DFT results

rhombohedral Sc4Pt2AgZn (space group R-3m), neutral Sc-on-Pt antisite, 32-atom supercell; r²SCAN; mean radial displacement of the defect's first coordination shell (positive outward) 0.142 Å; maximum displacement of a host atom from its unrelaxed position 0.211 Å
TiNi3Si4 (space group Pm), neutral Si vacancy (site 4 of 4), 32-atom cell; r²SCAN; mean radial displacement of the defect's first coordination shell (positive outward) -0.031 Å; maximum displacement of a host atom from its unrelaxed position 0.447 Å
Pd2Ni12Ge7 (space group P-6), neutral Pd vacancy (site 1 of 2), 42-atom cell; r²SCAN; mean radial displacement of the defect's first coordination shell (positive outward) -0.013 Å; maximum displacement of a host atom from its unrelaxed position 0.031 Å
TaOCl2Br (space group C2/m), neutral O vacancy, 30-atom cell; r²SCAN+D3(BJ); mean radial displacement of the defect's first coordination shell (positive outward) 0.077 Å; maximum displacement of a host atom from its unrelaxed position 0.241 Å
trigonal NbW3Se4Te4 (space group P3m1), neutral W-on-Se antisite (site 2 of 4), 36-atom supercell; r²SCAN+rVV10; mean radial displacement of the defect's first coordination shell (positive outward) -0.185 Å; maximum displacement of a host atom from its unrelaxed position 0.188 Å
trigonal Ni3Cu2Al (space group P-3), neutral Ni-on-Al antisite, 36-atom supercell; r²SCAN; mean radial displacement of the defect's first coordination shell (positive outward) -0.025 Å; maximum displacement of a host atom from its unrelaxed position 0.040 Å
triclinic Ti3Te5 (space group P-1), neutral Ti vacancy (site 3 of 4), 32-atom supercell; r²SCAN; mean radial displacement of the defect's first coordination shell (positive outward) -0.069 Å; maximum displacement of a host atom from its unrelaxed position 0.194 Å
rhombohedral Sc2InN (space group R-3m), neutral Sc vacancy, 28-atom supercell; r²SCAN; mean radial displacement of the defect's first coordination shell (positive outward) 0.184 Å; maximum displacement of a host atom from its unrelaxed position 0.184 Å
Hf2In4Ga (space group P4/mbm), neutral In-on-Hf antisite, 28-atom cell; r²SCAN; mean radial displacement of the defect's first coordination shell (positive outward) 0.030 Å; maximum displacement of a host atom from its unrelaxed position 0.105 Å
rhombohedral Hf2Nb2TiC5 (space group R3m), neutral Hf vacancy (site 1 of 2), 40-atom supercell; r²SCAN; mean radial displacement of the defect's first coordination shell (positive outward) 0.075 Å; maximum displacement of a host atom from its unrelaxed position 0.084 Å
rhombohedral Fe4CoAl2 (space group R-3m), neutral Fe-on-Co antisite, 28-atom supercell; GGA-PBEsol (remark: doubtful); mean radial displacement of the defect's first coordination shell (positive outward) 0.009 Å; maximum displacement of a host atom from its unrelaxed position 0.012 Å
monoclinic TaTi7Si7Ge (space group Pm), neutral Si vacancy (site 1 of 7), 32-atom supercell; GGA-PBEsol; mean radial displacement of the defect's first coordination shell (positive outward) -0.021 Å; maximum displacement of a host atom from its unrelaxed position 0.068 Å
tetragonal CaCu2Al2 (space group I4/mmm), neutral Cu vacancy (4-fold site), 30-atom supercell; r²SCAN; mean radial displacement of the defect's first coordination shell (positive outward) -0.425 Å; maximum displacement of a host atom from its unrelaxed position 0.453 Å
hexagonal NaCaLuH6 (space group P-6), neutral Na-on-Ca antisite, 54-atom supercell; r²SCAN; mean radial displacement of the defect's first coordination shell (positive outward) 0.080 Å; maximum displacement of a host atom from its unrelaxed position 0.120 Å
Sr2Zn3Ga4Ge (space group P-4m2), neutral Ge-on-Zn antisite (5-fold site), 30-atom cell; r²SCAN; mean radial displacement of the defect's first coordination shell (positive outward) 0.060 Å; maximum displacement of a host atom from its unrelaxed position 0.075 Å
orthorhombic Ti4NiAl7 (space group Immm), neutral Ti vacancy (next to 10 Al and 2 Ti), 36-atom supercell; r²SCAN; mean radial displacement of the defect's first coordination shell (positive outward) -0.026 Å; maximum displacement of a host atom from its unrelaxed position 0.168 Å
Ba2Cd2As3 (space group C2/m), neutral As vacancy (8-fold site), 42-atom cell; r²SCAN; mean radial displacement of the defect's first coordination shell (positive outward) -0.096 Å; maximum displacement of a host atom from its unrelaxed position 0.165 Å
rhombohedral Ti4WAl2C3 (space group R3m), neutral Al vacancy (next to 6 Al and 6 Ti), 40-atom supercell; r²SCAN; mean radial displacement of the defect's first coordination shell (positive outward) 0.002 Å; maximum displacement of a host atom from its unrelaxed position 0.034 Å
monoclinic CuMnSeTe (space group Cm), neutral Mn-on-Cu antisite, 32-atom supercell; GGA-PBEsol; mean radial displacement of the defect's first coordination shell (positive outward) 0.051 Å; maximum displacement of a host atom from its unrelaxed position 0.184 Å
trigonal Mg3ScZn8 (space group P3m1), neutral Zn vacancy (site 3 of 4), 36-atom supercell; r²SCAN; mean radial displacement of the defect's first coordination shell (positive outward) -0.060 Å; maximum displacement of a host atom from its unrelaxed position 0.077 Å
monoclinic ordered In0.5Al0.5P0.875As0.125 (space group Pm), neutral In vacancy (site 3 of 4), 32-atom supercell; GGA-PBEsol; mean radial displacement of the defect's first coordination shell (positive outward) -0.165 Å; maximum displacement of a host atom from its unrelaxed position 0.403 Å
tetragonal Sr2Pd4GeBi3 (space group P-4m2), neutral Sr vacancy, 30-atom supercell; r²SCAN; mean radial displacement of the defect's first coordination shell (positive outward) 0.011 Å; maximum displacement of a host atom from its unrelaxed position 0.294 Å
orthorhombic Ba8Pt5 (space group Amm2), neutral Ba vacancy (4-fold site), 26-atom supercell; r²SCAN; mean radial displacement of the defect's first coordination shell (positive outward) 0.300 Å; maximum displacement of a host atom from its unrelaxed position 0.336 Å
tetragonal SrNi2Si2N (space group I4/mmm), neutral Ni vacancy, 30-atom supercell; r²SCAN; mean radial displacement of the defect's first coordination shell (positive outward) -0.060 Å; maximum displacement of a host atom from its unrelaxed position 0.077 Å
tetragonal Zr2AuAg (space group P4/mmm), neutral Zr vacancy, 32-atom supercell; r²SCAN; mean radial displacement of the defect's first coordination shell (positive outward) -0.044 Å; maximum displacement of a host atom from its unrelaxed position 0.175 Å
orthorhombic HfPtSi2 (space group Pmn21), neutral Hf-on-Pt antisite, 32-atom supercell; r²SCAN; mean radial displacement of the defect's first coordination shell (positive outward) 0.083 Å
CrPt3 (space group I4/mmm), neutral Pt-on-Cr antisite, 32-atom cell; GGA-PBEsol; mean radial displacement of the defect's first coordination shell (positive outward) 0.037 Å; maximum displacement of a host atom from its unrelaxed position 0.059 Å
tetragonal La2Au3AgSi4 (space group P-4m2), neutral Ag-on-Au antisite (5-fold site), 30-atom supercell; r²SCAN; mean radial displacement of the defect's first coordination shell (positive outward) 0.021 Å; maximum displacement of a host atom from its unrelaxed position 0.032 Å
monoclinic Sc4InAlN6 (space group P2/m), neutral Sc vacancy (site 1 of 2), 24-atom supercell; r²SCAN; mean radial displacement of the defect's first coordination shell (positive outward) 0.152 Å; maximum displacement of a host atom from its unrelaxed position 0.182 Å
monoclinic Rb2ThPbS4 (space group P2/m), neutral Pb-on-Th antisite, 32-atom supercell; r²SCAN; mean radial displacement of the defect's first coordination shell (positive outward) 0.194 Å; maximum displacement of a host atom from its unrelaxed position 0.260 Å
tetragonal ordered RbSr0.5Ca0.5As (space group P-4m2), neutral Ca vacancy, 24-atom supercell; r²SCAN; mean radial displacement of the defect's first coordination shell (positive outward) 0.316 Å; maximum displacement of a host atom from its unrelaxed position 0.316 Å
rhombohedral In4Al3P6As (space group R3m), neutral In vacancy (site 2 of 4), 42-atom supercell; r²SCAN; mean radial displacement of the defect's first coordination shell (positive outward) -0.268 Å; maximum displacement of a host atom from its unrelaxed position 0.277 Å